Calculated properties

(0001)-oriented wurtzite Al₀.₆₇Sc₀.₃₃N between shorted (111)-oriented platinum electrodes, 8 cation planes thick, ordered alloy with zigzag chains of the rarer cation, fcc Pt strained to fit the film, abrupt single-domain model, with 1/3 N added for each outermost cation at its top interface, polarized away from the top interface; RPBE on r2SCAN+rVV10 geometries (remark: not checked against measurements; includes any change in the interface's reconstruction); energy relative to the stoichiometric interface (N₂ reference at 0 K, uncorrected) 1.21 eV per N added
shorted parallel-plate capacitor made of (0001)-oriented WZ Al₀.₆₇Sc₀.₃₃N and (111)-oriented, titanium-terminated TiN electrodes, 8 cation planes thick, ordered alloy with zigzag chains of the rarer cation, rock-salt TiN strained to fit the film, abrupt single-domain model, with 1 N added for each outermost cation at its top interface, polarized toward the top interface; PBEsol on r2SCAN+rVV10 geometries (remark: not checked against measurements; the electrode is strained by up to 5.6%; includes any change in the interface's reconstruction); energy relative to the stoichiometric interface (N₂ reference at 0 K, uncorrected) -2.45 eV per N added
(001)-oriented polar orthorhombic Hf₀.₅Zr₀.₅O₂ (space group Pca2_1) between short-circuited titanium-terminated TiN(111) electrodes, 8 cation planes thick, ordered alloy, rock-salt TiN strained to fit the film, abrupt single-domain model, polarization counted from cubic fluorite, with 1/2 N added for each outermost cation at its top interface, polarized away from the top interface; RPBE on r2SCAN+rVV10 geometries (remark: not checked against measurements; the film became distorted at an interface; the reference film became distorted at an interface; includes any change in the interface's reconstruction); energy relative to the stoichiometric interface (N₂ reference at 0 K, uncorrected) -2.92 eV per N added
a shorted capacitor of polar (Pca21) Hf0.5Zr0.5O2 (001) between W(110) electrodes, 8 cation planes thick, ordered alloy, bcc W strained to fit the film, abrupt single-domain model, polarization counted from cubic fluorite, with 1/2 N added for each outermost cation at its top interface, polarized away from the top interface; PBEsol on r2SCAN+rVV10 geometries (remark: not checked against measurements; includes any change in the interface's reconstruction); energy relative to the stoichiometric interface (N₂ reference at 0 K, uncorrected) -2.10 eV per N added
(0001)-oriented wurtzite Al₀.₆₇Sc₀.₃₃N between shorted (111)-oriented aluminum electrodes, 8 cation planes thick, ordered alloy with zigzag chains of the rarer cation, fcc Al strained to fit the film, abrupt single-domain model, with 1 N added for each outermost cation at its top interface, polarized away from the top interface; PBEsol with a finer k-mesh on r2SCAN+rVV10 geometries (remark: not checked against measurements; an electrode reconstructed; an electrode reconstructed in the reference capacitor; includes any change in the interface's reconstruction); energy relative to the stoichiometric interface (N₂ reference at 0 K, uncorrected) -2.55 eV per N added